* monoclinic BiRe₂O₆ [C2/c, no. 15], holes: HSE06 + spin-orbit coupling Seebeck coefficient at 600 K (doping 1e+18 per cm³) -13 μV/K, Seebeck coefficient at 600 K (doping 1e+19 per cm³) -13 μV/K, Seebeck coefficient at 600 K (doping 1e+20 per cm³) -14 μV/K, Seebeck coefficient at 600 K (doping 1e+21 per cm³) -16 μV/K
* orthorhombic potassium yttrium pyrophosphate [Cmcm, no. 63], electrons in the conduction band: HSE06 + spin-orbit coupling Seebeck coefficient at 600 K (doping 1e+18 per cm³) -499 μV/K, Seebeck coefficient at 600 K (doping 1e+19 per cm³) -303 μV/K, Seebeck coefficient at 600 K (doping 1e+20 per cm³) -129 μV/K
* rhombohedral SrZn(CO₃)₂ [R3̄, no. 148], holes: HSE06 + spin-orbit coupling Seebeck coefficient at 600 K (doping 1e+18 per cm³) 822 μV/K, Seebeck coefficient at 600 K (doping 1e+19 per cm³) 624 μV/K, Seebeck coefficient at 600 K (doping 1e+20 per cm³) 425 μV/K, Seebeck coefficient at 600 K (doping 1e+21 per cm³) 230 μV/K
* MgS [P63mc], holes: HSE06 + spin-orbit coupling Seebeck coefficient at 600 K (doping 1e+18 per cm³) 757 μV/K, Seebeck coefficient at 600 K (doping 1e+19 per cm³) 559 μV/K, Seebeck coefficient at 600 K (doping 1e+20 per cm³) 364 μV/K, Seebeck coefficient at 600 K (doping 1e+21 per cm³) 191 μV/K